Computed values

Task: estimate the GGA-PBE result for an O_i[0] center in rutile-type IrO2 (supercell of 24 atoms).
Answer: electronic density of states near the Fermi level (within about 0.4 eV) 0.449 states/eV per atom

Task: estimate the GGA-PBE result for WMoCuAl5 [P4/mmm].
Answer: electronic density of states near the Fermi level (within about 0.4 eV) 0.160 states/eV per atom

Task: estimate the AM05 result for a V_S[0] center in Zr2CS MAX phase (supercell of 32 atoms).
Answer: electronic density of states near the Fermi level (within about 0.4 eV) 0.251 states/eV per atom

Q: What does r²SCAN give for a Mo_Ti[0] center (site 2 of 2) in Ti3MoSi8 [Imm2] (supercell of 36 atoms)?
A: The electronic density of states near the Fermi level (within about 0.4 eV) is 0.403 states/eV per atom.

Task: estimate the GGA-PBE result for Ga substituting for Cd (7-fold site) in BaCaCd4Sb4 [P2/m] (12.5% Ga).
Answer: electronic density of states near the Fermi level (within about 0.4 eV) 0.151 states/eV per atom

Q: What does GGA-PBEsol give for a Si_Ni[0] center (site 3 of 3) in CoNi3Si4 [Pm] (supercell of 32 atoms)?
A: The electronic density of states near the Fermi level (within about 0.4 eV) is 0.319 states/eV per atom.

Task: estimate the optB88-vdW result for PdPtGe [Cm].
Answer: electronic density of states near the Fermi level (within about 0.4 eV) 0.241 states/eV per atom

Q: What does r²SCAN give for a V_S[0] center (site 5 of 7) in Mo3ReS7Te [P3m1] (supercell of 36 atoms)?
A: The electronic density of states near the Fermi level (within about 0.4 eV) is 0.242 states/eV per atom.

Q: What does r²SCAN give for a V_Hg[0] center in B2 LiHg (supercell of 32 atoms)?
A: The electronic density of states near the Fermi level (within about 0.4 eV) is 0.301 states/eV per atom.

Q: What does GGA-PBE give for Nb substituting for Ta (6-fold site) in Ti3Ta3Al2C4 [P-3m1] (1 in 12)?
A: The electronic density of states near the Fermi level (within about 0.4 eV) is 0.306 states/eV per atom.

Task: estimate the r²SCAN result for a Zr_Nb[0] center in ZrNbF6 [Fm-3m] (supercell of 32 atoms).
Answer: electronic density of states near the Fermi level (within about 0.4 eV) 0.764 states/eV per atom

Q: What does optB86b-vdW give for a Zr_Hf center in HfNb2CN2 [P-3m1] (site fraction 1/4)?
A: The electronic density of states near the Fermi level (within about 0.4 eV) is 0.363 states/eV per atom.

Q: What does GGA-PBEsol give for a V_N[0] center (site 5 of 5) in Hf2Ti2NbN5 [Imm2] (supercell of 50 atoms)?
A: The electronic density of states near the Fermi level (within about 0.4 eV) is 0.398 states/eV per atom.

Q: What does GGA-PBE give for a V_C[0] center (site 3 of 3) in Ge4SnC3 [P3m1] (supercell of 32 atoms) (remark: doubtful)?
A: The electronic density of states near the Fermi level (within about 0.4 eV) is 0.208 states/eV per atom.

Task: estimate the rev-vdW-DF2 result for a Cd_Ag[0] center in ordered Mg0.5Cd0.5Ag [Fm-3m] (supercell of 32 atoms).
Answer: electronic density of states near the Fermi level (within about 0.4 eV) 0.270 states/eV per atom

Q: What does GGA-PBEsol give for W substituting for Mo in TaNbMo2Al12 [Pmmm] (1 in 4) (remark: doubtful: the cell isn't fully relaxed)?
A: The electronic density of states near the Fermi level (within about 0.4 eV) is 0.400 states/eV per atom.